crystal	case	theory	remark	result
reaction CO* → C* + O* on Si-terminated Mo3Si(110) precovered with 3.0 CO per nm²	in-plane cell area 1.35 nm²	harmonic transition-state theory on rev-vdW-DF2	this method missed its lab check on clean surfaces' barriers; any barrier to entering the layer is left out	log10 of the reactive sticking coefficient at 300 °C, neglecting site blocking by the layer -5.6
reaction RuF5* → RuF4* + F* on Ru/Si-terminated CsCl-type RuSi(110) with 16.5 Ru per nm² preadsorbed	A = 0.97 nm²	harmonic transition-state theory on rev-vdW-DF2	this method missed its lab check on clean surfaces' barriers; may be too fast, as any rise to the separated fragments isn't counted	log10 γ at 300 °C, γ = reaction probability per gas-surface collision 0.0